DFT results

## Ru(CH3C(O)CC(CH3)O)(acac)(CO)2 adsorbed on Ru/Si-terminated CsCl-type RuSi(110), acac: acetylacetonate
rev-vdW-DF2 results
maximum C–C bond distance in the adsorbate: 1.51 angstrom
longest C-O bond length in the adsorbate: 1.32 angstrom
longest Ru-O bond length in the adsorbate: 2.24 angstrom
longest Ru-C bond length in the adsorbate: 2.03 angstrom

## Ir(EtCp)(chd) adsorbed on Ir(111) precovered with 7.4 O per nm², 1.61 nm² cell, chd: 1,3-cyclohexadiene
rev-vdW-DF2 results
remark: includes a transfer of charge that depends on the cell, and is probably overstated; an adsorbed state may be short-lived
maximum C–C bond distance in the adsorbate: 1.54 angstrom
longest Ir-C bond length in the adsorbate: 2.26 angstrom